Simulation summary

Sr2ZnNAs (P21/m, no. 11), (010)-oriented surface, 4.0-Å-thick slab; MS-PBEl; ionization potential: 2.88 eV
ScInBiO2 (I4mm, no. 107); PBEsol; volume: 18.0 Å³/atom
HfSe3 (hafnium triselenide) (P21/m, no. 11), two-dimensional structure, 3 ML; rVV10; ionization potential: 5.39 eV
CoPtSn8 (C222, no. 21); PBEsol; volume: 22.4 Å³/atom
Mg4Cd4Se5Te3 (Pm, no. 6), indium-for-magnesium substitution (site 2 of 4), 1 out of 8; r2SCAN (remark: doubtful); net spin moment of the cell: 0.334 μB; largest spin moment on one atom: 0.079 μB
Ba4SbS2 (P21/m, no. 11), neutral interstitial hydrogen atom, periodic cell with 28 atoms; LDA; density of states within about 0.4 eV of the Fermi level: 0.448 states/eV per atom
Pd5CuGa6 (Cmmm, no. 65); SOGGA; computed band gap: 0.00 eV
MgAuZn2 (I4/mmm, no. 139), (100)-oriented surface, 10.1-Å-thick slab; HISS+SOC; computed band gap: 0.00 eV
Pd2GeSi (P21, no. 4); LDA; density of states within about 0.2 eV of the Fermi level: 0.293 states/eV per atom
TaRh2Ni (I4/mmm, no. 139), (100)-oriented surface, 3.9-Å-thick slab; AM05; work function: 4.42 eV
CdIn2O4 (I41/amd); DD-r2SCANH; computed widest gap near the Fermi level: 3.397 eV; computed gap between filled and empty levels: 3.397 eV
Heusler NbRu2Al, calcium-for-niobium substitution, 1 out of 8; r2SCAN; density of states within about 0.4 eV of the Fermi level: 0.473 states/eV per atom
Pu4Sb3P (Pm-3m); MGGAC; density of states within about 0.4 eV of the Fermi level: 0.631 states/eV per atom; spin polarisation near the Fermi level: 87.31 %; largest spin moment on one atom: 5.095 μB
SrNiF4 (Cmc21, no. 36); r2SCAN (remark: not the ground state); volume: 13.4 Å³/atom
Mg3Y3CuSi2 (P-62m, no. 189); r2SCAN; density of states within about 0.4 eV of the Fermi level: 0.328 states/eV per atom
LiNbO3-type zinc metastannate (R3c, no. 161), scandium-for-tin substitution, 1 out of 8; MACE-MPA-0 (machine-learned potential); substitution energy: -3.92 eV
Tl2MnSnCl6 (R-3), (11-20) surface, 7.4 Å film; r2SCAN (remark: not the ground state); ionization potential: 6.63 eV
Sr2Pd3ZnGa4 (P-4m2, no. 115); HSE06; density of states within about 0.4 eV of the Fermi level: 0.432 states/eV per atom
Y2Pt3ZnGa4 (P-4m2, no. 115), neutral yttrium monovacancy, 30-atom supercell, referenced to the pure elements; r2SCAN+SOC (remark: doubtful: it includes the strain energy of another functional's geometry); formation energy: 4.23 eV
Ca4PtAu (C2/c, no. 15); vdW-DF3-opt2 (remark: doubtful: it includes the strain energy of another functional's geometry); formation energy: -0.70 eV/atom
Nb5Ru6Pd (Immm, no. 71), (001)-oriented surface, 6.4-Å-thick slab; PBEsol; density of states within about 0.2 eV of the Fermi level: 1.033 states/eV per atom
Cu2CrS4 (I-42m, no. 121), two-dimensional structure, 3 ML; r2SCAN+rVV10; cleavage energy: 0.38 J/m2
RuCo2Al (Fm-3m), (110) surface, 8.2 Å film; PBEsol+DMFT; largest lasting moment of a d shell in the paramagnet: 1.014 μB; largest instantaneous moment of a d shell: 1.620 μB; mass enhancement of the quasiparticles: 2.622
InBiS2 (Cm); AFQMC; cohesive energy: 3.203 eV/atom
NdH2O2Cl (P21/m), neutral O vacancy (site 1 of 2), 24-atom cell; PBEsol; net spin moment of the cell: 12 μB; largest spin moment on one atom: 2.837 μB
rutile titania (P42/mnm, no. 136), rhenium-for-titanium substitution, 1 out of 16; r2SCAN+D3(BJ); net spin moment of the cell: 3 μB; largest spin moment on one atom: 1.503 μB
Cs2Ge3Te5 (C2/m, no. 12), (010)-oriented surface, 4.3-Å-thick slab; r2SCAN; computed smallest direct gap: 0.794 eV
WVMo2Se8 (Cm, no. 8); rev-vdW-DF2; volume: 20.2 Å³/atom
PtIn2 (Fm-3m, no. 225); PBEsol; density of states within about 0.4 eV of the Fermi level: 0.343 states/eV per atom
MgCu6Zn6 (P6/mmm), neutral Zn vacancy (6-fold site), 39-atom cell; r2SCAN; mean outward shift of the defect site's first shell of neighbours: -0.058 Å; largest shift of a host atom: 0.320 Å
Ti4In3, (0001) surface slab, ~12 Å thick ({0001} of the parent hexagonal lattice), outermost In replaced by Mg; HSE06; computed band gap: 0.00 eV
FePtPdCu (I-4m2, no. 119), lead-for-palladium substitution, 1 out of 8; r2SCAN (remark: doubtful); net spin moment of the cell: 31.33 μB